Simulation summary

Compound & Symmetry & Case & Method & Remark & Result \\
\hline
tetragonal BaAl$_{2}$PtSi & I4mm & - & r²SCAN & - & electronic DOS in a window of about ±0.2 eV centered on the Fermi energy 0.414 states/eV per atom; Drude plasma energy ħω_p averaged over directions 4.518 eV; in-plane Drude plasma frequency 4.990 eV; free-carrier plasma energy in the c direction 3.382 eV; direction-averaged resistivity scaling figure of merit (ρ$_{0λ}$) 15.63 10⁻¹⁶ Ω m²; ab-plane ρ × λ 12.86 10⁻¹⁶ Ω m² \\
In2Se & Cmcm & on the lattice of In2Te & r²SCAN & - & softest optical mode frequency at q = 0 (negative if unstable) -46.35 cm⁻¹ \\
rhombohedral Al$_{7}$P$_{4}$Sb$_{3}$ & R3m & cell parameters taken from Ga$_{7}$P$_{4}$Sb$_{3}$ & r²SCAN+D3(BJ)-ATM+SOC & - & calculated minimum direct band gap 0.661 eV \\
L12 CrNi$_{3}$ & - & - & AM05 & - & net magnetization 0.5 μB per atom \\
cubic La$_{2}$Au & Fm$\bar{3}$m & - & SevenNet-0 (machine-learned potential) & - & bulk elastic modulus 45 GPa \\
rhombohedral In$_{3}$ScO$_{6}$ & R$\bar{3}$ & - & MACE-MPA-0 (machine-learned potential) & - & E$_{form}$ -2.2 eV/atom \\
tetragonal Rb$_{2}$HgGeSe$_{4}$ & I$\bar{4}$2m & (100) biaxial strain, ε = -1% & r²SCAN & - & V/N 30 Å^3/atom \\
orthorhombic Ba$_{3}$Ca$_{4}$O$_{7}$ & Immm & - & rigid-ion Morse (force field) & without LO-TO splitting & highest optical phonon frequency at Γ 548 cm⁻¹ \\
χ-WCo$_{3}$ & - & -1% uniaxial deformation along [0001] & r²SCAN+rVV10 & - & electronic DOS in a window of about ±0.2 eV centered on the Fermi energy 0.618 states/eV per atom; spin polarization near E$_{F}$ 17.20 %; largest local spin magnetic moment μ$_{spin}$ 0.623 μ_B; strain energy 1.384 meV atom⁻¹; uniaxial stress σ (positive in tension) -3.591 GPa \\
orthorhombic SrMg$_{2}$Ti$_{2}$O$_{7}$ & Imm2 & ε = -3% along [100], all other strain components zero & HSE & - & calculated E$_{g}$ 3.8 eV \\
monoclinic Ra$_{2}$AsPH$_{2}$ & Pm & - & TM & - & V/N 27 Å^3/atom \\
monoclinic Te$_{2}$AsPCl$_{2}$ & Pm & - & AFQMC & - & crystal binding energy relative to isolated atoms 2.605 eV/atom \\
B33 NiTi & Cmcm & -1.5% biaxial strain in the (001) plane & HSEsol & - & softest optical mode frequency at q = 0 (negative if unstable) 172.3 cm⁻¹ \\
α-BeO & - & -1% uniaxial deformation along [11$\bar{2}$0] & r²SCAN & - & strain energy 1.004 meV atom⁻¹; uniaxial stress σ (positive in tension) -4.261 GPa \\
Hg2Cd2SeTe3 & Fmm2 & - & r²SCAN & - & E$_{form}$ -0.4 eV/atom \\
trigonal Mg$_{2}$ZrN$_{2}$ & P$\bar{3}$m1 & -1% uniaxial deformation along [0001] & MN15-L & - & electronic DOS in a window of about ±0.2 eV centered on the Fermi energy 0.230 states/eV per atom \\